Simulation summary

* gas-phase reaction MoClF5 + HCl → MoCl2F4 + HF: ωB97X-D3(BJ) r(Mo–F) of the reacting bond in the first reactant 1.82 angstrom, Mayer bond index for the Mo-F bond that reacts in the first reactant 0.98, Hirshfeld charge q_Mo in reactant 1 1.06 e, length of the reacting H–Cl bond in the second reactant 1.28 angstrom, Mayer bond order (MBO) of the reactive H–Cl bond in the second reactant 0.99
* gas-phase reaction MoF5I + HI → MoF4I2 + HF: ωB97X-D3(BJ) r(Mo–F) of the reacting bond in the first reactant 1.84 angstrom, Mayer bond index for the Mo-F bond that reacts in the first reactant 0.91, Hirshfeld charge q_Mo in reactant 1 1.00 e, length of the reacting H–I bond in the second reactant 1.61 angstrom, Mayer bond order (MBO) of the reactive H–I bond in the second reactant 0.99
* the transition state of the gas-phase protolysis MoF5 + CH3OH → Mo(CH3O)F4 + HF, doublet path: ωB97X-D3(BJ) bond-breaking Mo···F distance 2.16 angstrom, Mayer bond index of the breaking Mo···F bond 0.44, bond-breaking H···O distance 1.27 angstrom, Mayer bond index of the breaking H···O bond 0.38, forming Mo–O bond length 1.98 angstrom, Mayer's bond order for the nascent molybdenum-oxygen bond 0.75